compound & space group & method & incompressibility [GPa] \\
\hline
Nb$_{3}$Mo$_{2}$Cu & P4/mmm & HSE & 198 \\